Calculated properties

Formula; Case; Functional; Sc(central)–O(leaving) Wiberg index; q_IAO(central Sc) [e]; Charge of the departing O atom in the intrinsic atomic orbital basis [e]
TS3 for Sc–O bond cleavage in Sc(OH)2(H2O)-OSc(OH)2(H2O) (Sc2O3 cluster model) by aqueous HF2⁻; "3 further explicit waters, etchant at 1 mol/L, a path on which the metal first binds the new group; at this point: Sc-O breaks"; ωB97M-V/SMD//B3LYP-D4; 0.07; 1.42; -0.87
the third intermediate in the aqueous cleavage of the Sc-O bond of ScF2(H2O)-OSc(OH)2(H2O) (a cluster model of Sc2O3) by H2O2 (keeping its O-O bond); "3 further explicit waters, etchant at 1 mol/L, a path on which the metal first binds the new group; at this point: with the bond whole and a new group other than water on the metal"; ωB97M-V/SMD//B3LYP-D4; 0.44; 1.40; -0.82
TS2 (ScF2(H2O)-OSc(OH)2(H2O) + H3PO4, Sc–O cleavage, Sc2O3 cluster model, aq.); "3 further explicit waters, etchant at 1 mol/L, a path on which the metal first binds the new group; at this point: H transfer"; ωB97M-V/SMD//B3LYP-D4; 0.28; 1.42; -0.79